DFT results

According to PBEsol, Li₂SiSe₃ in No. 9 has a static dielectric constant κ of 7.8. At the PBEsol level, CsMgRhCl₆ in No. 149 shows a static dielectric constant κ of 5.6. According to PBEsol, YTlSe₂ in No. 194 (-2% (0001) biaxial strain) has a static dielectric constant κ of 22.0. At the r2SCAN level, Al₂SSe₂ in No. 9 (-2% (010) biaxial strain) shows a static dielectric constant κ of 8.3. According to r2SCAN, Ba₂H₃I in No. 164 has a static dielectric constant κ of 10.7. At the GAM level, Sr₂ZnO₂ClBr in No. 107 shows a static dielectric constant κ of 12.7. At the PBEsol level, Ba4PoTe3 in Pm-3m shows a static dielectric constant κ of 13.5. According to PBEsol, KGaC₂O₆ in No. 148 (at the lattice parameters of KAlC₂O₆) has a static dielectric constant κ of 6.9. According to PBEsol, KRb2Ag3Sb2 in R-3m has a static dielectric constant κ of 14.9. According to PBEsol, Ba₃Mg₂CdO₆ in No. 5 has a static dielectric constant κ of 14.1. At the PBEsol level, AgGaGeSe₄ in No. 82 (ε_[100] = +1.2%, uniaxial) (remark: doubtful) shows a static dielectric constant κ of 12.3. At the PBEsol level, Rb₂MgGeTe₄ in No. 121 (-1.6% (100) biaxial strain) (remark: doubtful) shows a static dielectric constant κ of 10.1. At the LDA level, LaAsO3 in R3m shows a static dielectric constant κ of 8.4. At the PBEsol level, ZnS in P3m1 (+3.6% shear strain between [0001] and [1-100]) shows a static dielectric constant κ of 8.9. Measurements on unstrained ZnS (sphalerite, F-43m) find a static permittivity of 8.3 (at 10^12 Hz). According to PBEsol, Cd2Zn4SeS5 in P1 (+2% uniaxial strain along [001]) has a static dielectric constant κ of 9.8. According to PBEsol, KGaGeSeS₃ in No. 1 has a static dielectric constant κ of 8.2.